formula	case	theory	remark	isotropic ¹⁷O hyperfine coupling a [MHz]	axial ¹⁷O hyperfine coupling b (A∥ = a + 2b) [MHz]	quadrupole coupling eQVzz/h of ¹⁷O [MHz]	net spin on the atom (in its Voronoi cell) [electrons]
baddeleyite-type HfO₂	indium at the hafnium position, charge +1, spin 1, about C1 symmetry, nucleus: O with 2 Hf at 2.14 to 2.29 Å and 1 In at 2.21 Å, with the most spin	DD-PBE0 on HSE06 geometries	a lower, rearranged state exists	-22.3	-59.8	-13.6	0.819